Calculated properties

## HfO2 [P42/nmc], La on Hf's site
r²SCAN with HSE06 band edges results
remark: less sure for a partly filled d or f shell; the host's gap may be too narrow; this method missed its lab check
(1-/2-) double acceptor level above the valence band: 5.73 eV
(1-/2-) double acceptor level below the conduction band: 0.63 eV

## 4H-carborundum, Ti_Si, lowest-energy structure taken separately for each charge
DD-r²SCAN results
remark: not checked against measurements
(0/1-) acceptor level above the valence band: 3.17 eV
pressure dependence of the (0/-1) level above E_V, d(E_T − E_V)/dP: 15 meV/GPa
linear pressure coefficient of E_CBM − ε(0/-1): -12 meV/GPa
experiment: SiC (4H, P63mc): defect level below the conduction band = 0.17 eV (for Ti, acceptor, electron trap, one of two levels)